crystal; symmetry; theory; incompressibility [GPa]
ordered PtGe0.5Si0.5; P21/m, monoclinic; PET-MAD-S 1.6 (machine-learned potential); 151
ordered Mg0.25Cd0.5Zn0.25Te0.75Se0.25; P1, triclinic; MACE-MPA-0 (machine-learned potential); 39
ordered Cd0.2Zn0.8S0.8Te0.1Se0.1; Pm, monoclinic; Stillinger-Weber (force field); 86
ZnCsBAs2O8; P-1, triclinic; MACE-MPA-0 (machine-learned potential); 24
SnGe2SeTe2; P3m1; DFT (PBE); 33
Ga4InAlN6; Cm, monoclinic; MACE-MPA-0+D3(BJ) (machine-learned potential); 165
ordered Hf0.6Zr0.4N; R-3m, rhombohedral; MACE-MPA-0 (machine-learned potential); 263
NbTa5N6; P-62m, hexagonal; MACE-MPA-0 (machine-learned potential); 353
ordered Mg0.5Zn0.5O; R3m, rhombohedral; SevenNet-l3i5 (machine-learned potential); 122
ordered H2Cd0.5Zn0.5O2; P2/m, monoclinic; MACE-MPA-0+D3(BJ) (machine-learned potential); 58
ordered Sc0.5In0.5N; P3m1, trigonal; DFT (PBEsol); 139
CdPSe3; R-3, rhombohedral; optB88-vdW; 33
PtPdSi2; Pmn21; MACE-MPA-0 (machine-learned potential); 165
ordered Cd0.8Hg0.2S0.2Se0.8; R3m, rhombohedral; DFT (PBEsol); 53
Bi2PdPtY2; R3m, rhombohedral; DFT (PBEsol); 95
YScTa2O8; P2; SevenNet-l3i5 (machine-learned potential); 144